DFT results

Calculations on C on O's site next to Ca on Hf's site in monoclinic HfO2 (P21/c) (charge -1, spin 1/2, on the O site with 3 Hf at a mean 2.08 Å, about C1 symmetry, nucleus: O with 3 Hf at 2.05 to 2.09 Å, 2.76 Å from the atom with the most spin) with HSE06 (remark: the sign means little, as η is near 1) yield a quadrupole coupling eQVzz/h of ¹⁷O of -0.91 MHz and a field-gradient asymmetry η of 0.97.

Calculations on a scandium-on-aluminum substitution (ScAl) in sapphire (Al2O3) (charge +1, spin 1/2, about C1 symmetry, nucleus: O with 4 Al at 1.89 to 2.07 Å, 2.39 Å from the atom with the most spin) with r2SCAN on HSE06 geometries yield a quadrupole coupling eQVzz/h of ¹⁷O of -2.73 MHz and a net spin on the atom (in its Voronoi cell) of 0.262 electrons.

With r2SCAN on HSE06 geometries, we obtain for a lanthanum–nitrogen defect pair (LaZr–NO) in monoclinic ZrO2 (charge -1, spin 1/2, on the O site with 4 Zr at a mean 2.21 Å, about C1 symmetry, nucleus: O with 3 Zr at 2.05 to 2.17 Å, 2.85 Å from the atom with the most spin) (remark: this charge is never the stable one) a quadrupole coupling eQVzz/h of ¹⁷O of -0.50 MHz and a net spin on the atom (in its Voronoi cell) of 0.031 electrons.

Calculations on a carbon–lithium defect pair (C_Si–Li_i) in alpha-quartz SiO2 (charge 0, spin 1/2, about C1 symmetry, nucleus: O with 1 C at 1.35 Å and 1 Si at 1.64 Å, 1.35 Å from the atom with the most spin) with r2SCAN on HSE06 geometries yield a quadrupole coupling eQVzz/h of ¹⁷O of -9.35 MHz and a net spin on the atom (in its Voronoi cell) of 0.090 electrons.

With DD-PBE0 on HSE06 geometries, we obtain for an arsenic-on-gallium substitution (AsGa) in monoclinic Ga2O3 (charge +1, spin 1/2, on the Ga site with 4 O at a mean 1.84 Å, about Cs symmetry, nucleus: O with 1 As at 1.80 Å and 2 Ga at 1.96 Å, 1.8 Å from the atom with the most spin) (remark: this charge is never the stable one; the sign means little, as η is near 1) a quadrupole coupling eQVzz/h of ¹⁷O of 6.16 MHz.

Calculations on a tungsten–vacancy defect pair (WHf–VHf) in ZrHfO4 (#7) (polar orthorhombic phase, Hf and Zr in alternate (001) planes, charge -1, spin 1/2, about C1 symmetry, nucleus: O with 2 Zr at 2.15 to 2.28 Å, 2 Hf at 2.17 to 2.25 Å and 1 O at 2.23 Å, 2.23 Å from the atom with the most spin) with r2SCAN on HSE06 geometries (remark: this charge is never the stable one) yield a quadrupole coupling eQVzz/h of ¹⁷O of -2.18 MHz and a net spin on the atom (in its Voronoi cell) of 0.165 electrons.